[SCAN] YTiAg4 (Cmmm): density of states within about 0.2 eV of the Fermi level = 0.376 states/eV per atom, spin polarisation near the Fermi level = 3.01 %, largest spin moment on one atom = 0.946 μB
[vdW-DF-cx] Co2PtPdSi2 (P4mm), ε = +2.25% along [110], all other strain components zero: calculated band gap = 0.00 eV